DFT results

Compound  System  Functional  Remark  Result
(2×1)-reconstructed silicon (100) surface with one bromine atom bonded to each dimer atom  one impact of a neutral 25 eV Ar atom, incident along the normal, aimed at a point 0.1 Å from the highest Si atom, on a line that passes 0.77 Å from Br 2.1 Å above the top and 0.10 Å from Si at the top, slab at 0 K  r²SCAN molecular dynamics  not checked against measurements; one trajectory, not a mean  number of the slab's bonds left broken (between the atoms that remain, after relaxing) 4; number of new bonds in the slab (between the atoms that remain, after relaxing) 4
clean Pt(111)  one impact of a neutral 6.8 eV Xe atom, 45° off-normal incidence, aimed along a line 1.30 Å from one top-layer Pt atom and 0.93 Å from another, substrate temperature 0 K  r²SCAN molecular dynamics  not checked against measurements; one trajectory, not a mean  number of broken bonds remaining in the slab 0.00